{"formula": "BaSrMgAsP", "sg": "Cmc21", "xc": "r²SCAN and r²SCAN+rVV10", "optical permittivity ε_opt": 7.48, "ionic dielectric constant": 7.14, "refractive index": 2.73, "birefringence Δn": 0.042, "below-bandgap Fresnel reflectance": 0.216, "αel [Å³ per formula unit]": 23.9}
{"formula": "sodium aurate", "sg": "Cmcm", "xc": "HSE06", "optical permittivity ε_opt": 3.81, "refractive index": 1.95, "birefringence Δn": 0.741, "below-bandgap Fresnel reflectance": 0.104, "αel [Å³ per formula unit]": 6.78}
{"formula": "6H-rubidium manganese trichloride", "experiment": "refractive index 1.696 (hexagonal, at 546.1 nm, in the basal plane)", "xc": "HSE06", "optical permittivity ε_opt": 2.93, "refractive index": 1.71, "birefringence Δn": 0.018, "below-bandgap Fresnel reflectance": 0.069, "αel [Å³ per formula unit]": 12.1}
{"formula": "Na5TaO5", "sg": "C2/c", "xc": "r2SCAN", "optical permittivity ε_opt": 2.76, "ionic dielectric constant": 4.25, "refractive index": 1.66, "birefringence Δn": 0.084, "below-bandgap Fresnel reflectance": 0.062, "αel [Å³ per formula unit]": 13.5}